CaGeN2 (I-42d) by r2SCAN meta-GGA → magnetic moment 0.0 μ_B/atom
Cu2HgSiTe4 (P-42m) by r2SCAN+rVV10 → magnetic moment 0.0 μ_B/atom
YO (Fm-3m) by r2SCAN meta-GGA → magnetic moment 0.0 μ_B/atom
ordered LaI1.5Cl1.5 (Cm) by r2SCAN+rVV10 → magnetic moment 0.0 μ_B/atom
Sc16ZrGe15O56 (R-3m) by r2SCAN meta-GGA → magnetic moment 0.0 μ_B/atom
CaGa4 (I4/mmm) by r2SCAN+rVV10 → magnetic moment 0.0 μ_B/atom
Bi7TiRu16O48 (P-31m) by r2SCAN meta-GGA → magnetic moment 0.0 μ_B/atom
LiRh (P-6m2) by r2SCAN+rVV10 (remark: the magnetic order is undecided) → magnetic moment 0.0 μ_B/atom
CaGaAlSe4 (Ama2) by r2SCAN+rVV10 → magnetic moment 0.0 μ_B/atom
BaMg2S3 (Immm) by r2SCAN meta-GGA → magnetic moment 0.0 μ_B/atom
BaSrTi2O6 (I4mm) by r2SCANh → magnetic moment 0.0 μ_B/atom
KBa4Sb3O (I4/mcm) by r2SCAN+rVV10 → magnetic moment 0.0 μ_B/atom